First-principles data

Q: What does r2SCAN give for P substituting for S (next to 2 Mo and 1 Zr) in Zr2WMoS8 (space group Pmm2) (1 in 16) (remark: doubtful: it includes the strain energy of another functional's geometry)?
A: The substitution energy is 1.3 eV.

Task: estimate the PBEsol result for the Ga_{Ta} defect in wolframite-type ScTaO4 (1 in 4).
Answer: substitution energy 8.6 eV

Q: What does r2SCAN give for the Zr_{Hf} defect (13-fold site) in Hf3Pd4Ge2Si2 (space group C2/m) (1 in 9)?
A: The substitution energy is -0.3 eV.

Task: estimate the HSE06 result for the Sr_{La} defect in LaIrPdAs2 (space group P4/nmm) (1 in 8).
Answer: substitution energy 1.4 eV